Computed values

Crystal  Symmetry  Case  Theory  Remark  Magnetic moment [μB per atom]  experiment
B4 Fe2 Mo1  Immm  (001) surface, 12.5 Å thick film  DFT-PBEsol  -  0.31  -
S2 Se2 Sn1 V1  C2/m  -  DFT (LDA)  -  0.06  -
P1 S3 Ti1  R-3  -  optB86b-vdW  doubtful  0.08  -
Ni2MnGa  I4/mmm  (100) surface, 7.5 Å film  DFT-PBE  -  1.05  -
L10 FeNi  P4/mmm  -  DFT-PBEsol  -  1.63  Fe0.5Ni0.5 (alloy, Fm-3m): saturation moment per atom 1.56 μB (single crystal, 300 K, disordered, volume magnetization)
Co1 Ge1 Ru1 Si1  P2$_1$  (100) surface, 9.2 Å thick film  DFT-r2SCAN  -  0.11  -
Nb2WVO8  Cmm2  -  DFT-r2SCAN  not the ground state  0.24  -
CoNi3B2  Fmm2  (110) surface, 5.4 Å film  DFT-PBE  -  0.14  -
As2 Fe1 Rb1 Zr1  I-4m2  (100) surface, 6.3 Å thick film  DFT-PBEsol  -  0.47  -
FeCoNi2  Pmmm  (110) surface, 8.0 Å film  DFT-PBEsol  -  1.42  -
Co1 Fe5 Ni2  Cmm2  (010) surface, 5.8 Å thick film  DFT-PBEsol  -  2.07  -
TiAu  -  (110) film, about 7 Å thick, with Cu for the outermost Au  DFT-PBEsol  -  0.44  -